Computed values

cubic perovskite SrNbO<sub>3</sub>
functional: r2SCAN
minimum plasma frequency over all directions: 4.83 eV
ħω_p (largest principal component): 4.83 eV
Fermi velocity (RMS average): 7.00 10⁵ m/s
product of bulk resistivity and electron mean free path: 14.7 10⁻¹⁶ Ω m²
ρ<sub>0λ</sub> along the optimal transport axis: 14.7 10⁻¹⁶ Ω m²
product of bulk resistivity and mean free path along the least favourable axis: 14.7 10⁻¹⁶ Ω m²